{"formula": "amorphous In-Ga-Zn-O (In:Ga:Zn = 3:1:1)", "case": "O atom (neighbours In at 2.09 Å (which has 5 O), In at 2.12 Å (5 O), In at 2.12 Å (5 O); 2.35 Å from the defect) at an O vacancy (charge 0; the missing O was bonded to 3 In and 1 Ga; nearest metals In at 1.7 Å, Ga at 1.7 Å, In at 2.6 Å, In at 2.8 Å and In at 3.5 Å)", "xc": "HSE06 ΔSCF on r2SCAN geometries", "remark": "not checked against measurements; a learned potential made the glass", "EB(O 1s) − ⟨EB(O 1s, defect-free film)⟩ [eV]": -0.20}
{"formula": "(001) silicon with HfO₂ over an interlayer of SiO₂", "case": "O atom (bonded to 2 Si at 1.64 Å with an angle of 134°; 3.1 Å from the defect's centre; 0.8 Å into the amorphous SiO2 from the Si/SiO2 interface at the channel's upper face) at interstitial H (charge -1; 2.2 Å into the amorphous SiO2 from the Si/SiO2 interface at the channel's upper face) in a stack", "xc": "HSE06 ΔSCF", "remark": "atoms' shifts narrowly missed their lab check; one small model of the interface; includes a wider rearrangement of the stack", "O 1s binding energy shift with respect to the average peak position within the amorphous SiO₂ on top of the channel without the defect [eV]": -0.58}
{"formula": "amorphous InGaZnO4 (cooled at 3 K/ps)", "case": "O atom (neighbours Ga at 1.84 Å (which has 4 O), In at 2.10 Å (6 O), In at 2.12 Å (5 O); 2.5 Å from the defect) at interstitial H (charge -1; as H on metal; nearest metals Zn at 1.8 Å, In at 2.0 Å, In at 2.4 Å, Ga at 2.7 Å and Ga at 2.7 Å)", "xc": "r2SCAN ΔSCF", "remark": "not checked against measurements; a learned potential made the glass; usually not the lowest form at this charge; without the cell's charged background, about 0.2 eV higher per unit of positive charge", "EB(O 1s) − ⟨EB(O 1s, defect-free film)⟩ [eV]": -0.31}
{"formula": "monoclinic hafnium(IV) oxide", "case": "complex of a tin-for-hafnium substitution and interstitial nitrogen (Sn_Hf–Nᵢ), charge -3, on the O site with 3 Hf at 2.04 to 2.14 Å, atom: O with 2 Hf at 2.03 Å, 1 Sn at 2.04 Å, 1 O at 2.41 Å and 1 N at 2.45 Å, 2.0 Å from the defect", "xc": "HSE06 ΔSCF on r2SCAN geometries", "remark": "such values missed their lab check", "O 1s core-level shift relative to the same site in the perfect crystal [eV]": -0.79, "O 1s binding energy minus its site-averaged value in the defect-free lattice [eV]": -1.05}
{"formula": "alpha-aluminum(III) oxide", "sg": "R3̄c, rhombohedral", "case": "palladium-for-aluminum substitution (PdAl), charge -3, atom: O with 3 Al at 1.76 to 1.82 Å and 1 Pd at 2.10 Å, 2.1 Å from the defect", "xc": "r2SCAN ΔSCF", "remark": "such values missed their lab check", "O 1s binding energy shift with respect to the pristine bulk [eV]": -2.15, "initial-state contribution to the O 1s core-level shift relative to the perfect crystal [eV]": -2.02, "screening contribution to the O 1s binding-energy shift with respect to the pristine crystal [eV]": -0.13}
{"formula": "hafnium zirconate", "sg": "Pc, monoclinic", "case": "complex of interstitial hydrogen and interstitial hydrogen (Hᵢ–Hᵢ), polar orthorhombic phase, Hf and Zr in alternate (001) planes, charge 0, atom: O with 2 Hf at 2.14 to 2.32 Å and 2 Zr at 2.18 to 2.20 Å, 2.3 Å from the defect", "xc": "PBEsol ΔSCF on r2SCAN geometries", "remark": "such values missed their lab check", "O 1s core-level shift relative to the same site in the perfect crystal [eV]": -0.17, "O 1s binding energy minus its site-averaged value in the defect-free lattice [eV]": 0.05}
{"formula": "SiO2 on the polar faces of 4H-SiC (model 2)", "case": "O atom (bonded to 2 Si at 1.60 to 1.64 Å with an angle of 129°; 0.8 Å into the amorphous SiO2 from the interface at the Si face (0001) of 4H-SiC) in a stack", "xc": "PBEsol ΔSCF on HSE06 geometries", "remark": "atoms' shifts narrowly missed their lab check; one small model of the interface", "O 1s binding energy shift relative to the average inside the amorphous SiO₂ [eV]": -0.84, "initial-state O 1s core-level shift with respect to the average line position inside the a-SiO₂ [eV]": -0.21, "final-state (relaxation) component of the O 1s chemical shift referenced to the mean peak position inside the amorphous SiO₂ [eV]": -0.63}
{"formula": "SiO₂ on (001)-oriented Si", "case": "O atom (bonded to 2 Si at 1.61 to 1.64 Å with an angle of 152°; 2.1 Å from the defect's centre; 0.9 Å into the amorphous SiO2 from the interface) at an O vacancy (charge 0; 0.3 Å into the Si from the interface) in a stack", "xc": "HSE06 ΔSCF", "remark": "atoms' shifts narrowly missed their lab check; one small model of the interface", "O 1s chemical shift relative to the same atom in the absence of the defect [eV]": -0.13}
{"formula": "dehydrated a-SiO₂ (strained, exposed Si sites, 1.4 free OH nm⁻²)", "case": "O atom (bonded to C and Hf; one of 2 alike) of intact adsorbed Hf(OMe)4, 0.69 nm⁻² coverage", "xc": "PBEsol ΔSCF on r2SCAN+rVV10 geometries", "remark": "not checked against measurements; one small patch, and a learned potential made the glass; the surface is metastable, as it has a lower form; at best metastable, as a reacted form is lower", "O 1s binding energy shift relative to O bonded to C and Hf in gas-phase Hf(OMe)4 [eV]": 1.01}
{"formula": "a-HfO₂ on a-In₃GaZn₂O₈", "case": "O atom (bonded to 3 Hf at 2.00 to 2.21 Å; 0.3 Å from the defect's centre; 4.3 Å into the amorphous HfO2 from the interface) at an O vacancy (charge +2; 4.4 Å into the amorphous HfO2 from the interface) in a stack", "xc": "HSE06 ΔSCF", "remark": "atoms' shifts narrowly missed their lab check; one small model of the interface; includes a wider rearrangement of the stack; atoms move off their sites; the defect has rebonded away from its first site", "O 1s chemical shift relative to the same atom in the absence of the defect [eV]": 0.53}
{"formula": "amorphous In-Ga-Zn oxide (In:Ga:Zn = 1:3:6)", "case": "O atom (of a hydroxyl; neighbours Zn at 2.04 Å (which has 5 O), Zn at 2.05 Å (4 O), Ga at 2.11 Å (5 O); H at 0.974 Å; 0.97 Å from the defect) at interstitial H (charge -1; as a hydroxyl; nearest metals Zn at 2.5 Å, Zn at 2.6 Å, Zn at 2.7 Å, Ga at 2.8 Å and Ga at 2.8 Å)", "xc": "r2SCAN ΔSCF", "remark": "a learned potential made the glass; metals trap two of the electrons, and in HSE06 such forms are almost never as stable as charge +1; without the cell's charged background, about 0.2 eV higher per unit of positive charge", "EB(O 1s) − ⟨EB(O 1s, defect-free film)⟩ [eV]": 1.47}
{"formula": "amorphous In-Ga-Zn-O (In:Ga:Zn = 4:2:3)", "case": "O atom (neighbours Zn at 1.99 Å (which has 5 O), In at 2.01 Å (4 O), In at 2.07 Å (5 O); 2.66 Å from the defect) at an O vacancy holding one H (charge +1; as H on metal; the missing O was bonded to 2 In and 1 Ga; nearest metals Ga at 1.6 Å, In at 2.1 Å, In at 2.9 Å, In at 3.1 Å and Ga at 3.2 Å)", "xc": "HSE06 ΔSCF on r2SCAN geometries", "remark": "not checked against measurements; a learned potential made the glass; without the cell's charged background, about 0.2 eV higher per unit of positive charge", "EB(O 1s) − ⟨EB(O 1s, defect-free film)⟩ [eV]": -0.35}